DFT results

| Crystal | Space group | Theory | Result |
|---|---|---|---|
| NPS | Pca2₁ | the learned potential PET-MAD, at its own relaxed structure and not DFT's | equilibrium volume predicted by a machine-learned interatomic potential 16.33 Å3/atom; E_f (MLIP energies, MLIP-relaxed geometries) -0.225 eV atom⁻¹; machine-learned force field energy above the hull of competing phases at MLFF-optimised geometries 93 meV atom⁻¹ |
| Cu6InO8Cl | Fm-3m | r²SCAN | E_form -0.97 eV atom⁻¹ |